(1 1 0)-oriented RhZn surface (Pm-3m), 6.3 Å film; r2SCAN+SOC; calculated VBM–CBM gap: 0.0 eV
(1 1 0)-oriented WIr surface (P4/mmm), 7.8 Å film; r2SCAN; calculated VBM–CBM gap: 0.0 eV
(0 1 0)-oriented Ga3Al2As3Sb2 surface (Cm), 8.3 Å film; HISS+SOC; calculated VBM–CBM gap: 1.6 eV
YPt2GaSi (P4/nmm); r2SCAN; calculated VBM–CBM gap: 0.0 eV
Al4N3P (Pm); r2SCAN; calculated VBM–CBM gap: 1.1 eV
(1 0 0)-oriented AuAg2 surface (Immm), 10.0 Å film; r2SCAN; calculated VBM–CBM gap: 0.0 eV
AsSeCl (P3m1), two-dimensional (2D) nanosheet, 2 layers; PBEsol+D3(BJ)+SOC; calculated VBM–CBM gap: 0.4 eV
(1 0 0)-oriented EuPdGe3 surface (I4mm), 8.9 Å film; PBEsol; calculated VBM–CBM gap: 0.0 eV
Cu2Sn3Pb (Pn-3m); r2SCAN; calculated VBM–CBM gap: 0.0 eV
(0 1 0)-oriented AgCu5 surface (Amm2), 5.3 Å film; HISS; calculated VBM–CBM gap: 0.0 eV
SrYCuS3 (P21/m); HISS; calculated VBM–CBM gap: 2.1 eV
BaSr4La (Amm2); HSE03; calculated VBM–CBM gap: 0.0 eV
(0 1 0)-oriented IrGaAl4 surface (I41/amd), 4.2 Å film; r2SCAN; calculated VBM–CBM gap: 0.0 eV
Ca2In3 (Fdd2); r2SCAN+rVV10+SOC; calculated VBM–CBM gap: 0.0 eV
(1 1 0)-oriented La2AgP2O surface (C2/m), 12.1 Å film; LDA; calculated VBM–CBM gap: 0.6 eV
ordered TiS0.5Te1.5 (Pm); r2SCAN+rVV10; calculated VBM–CBM gap: 0.0 eV